DFT results

| formula | symmetry | case | method | mean interatomic distance between hafnium and its 16 nearest neighbouring atoms [angstrom] | mean interatomic distance between titanium and its 16 nearest neighbouring atoms [angstrom] |
|---|---|---|---|---|---|
| Al2 Ga1 Hf1 Ti1 W1 | P2/m | (2,2) superlattice | DFT-r2SCAN | 3.097 | 3.079 |